DFT results

Compound & Case & Theory & Remark & Result \\
\hline
an As vacancy near the interface of Al2O3 on cation-terminated In0.5Ga0.5As(001) & 7.9 Å into the In0.5Ga0.5As from interface 1, the upper cation-terminated (001) face of In0.5Ga0.5As against Al2O3, at a site bonded to 2 Ga + 2 In & r²SCAN & one site in one model; one charge is only metastable; not converged with the cell's size; the same calculation in HSE06 missed its lab check & ε(+1/-1) − E_VBM, In0.5Ga0.5As 0.47 eV; ε(0/-1) − E_VBM, In0.5Ga0.5As 0.45 eV; ε(-1/-2) − E_VBM, In0.5Ga0.5As 0.86 eV \\
single indium vacancy near the interface of fully strained In0.5Ga0.5As on (001)-oriented InP & 8.1 Å into the In0.5Ga0.5As from interface 1, at a site bonded to 4 As & HISS & one site in one model; the defect moves or rebonds away from this site; not converged with the cell's size; the same calculation in HSE06 missed its lab check & ε(+3/+1) − E_VBM, In0.5Ga0.5As 0.25 eV; ε(+1/-2) − E_VBM, In0.5Ga0.5As 0.60 eV \\